gamma′-Ni₃Ga; SCAN; density of states within about 0.4 eV of the Fermi level 0.619 states/eV per atom; spin polarisation near the Fermi level -49.43 %; largest spin moment on one atom 0.362 μB
Y₆AsSb₅ (C2/m, monoclinic); DFT (PBEsol); density of states within about 0.4 eV of the Fermi level 0.169 states/eV per atom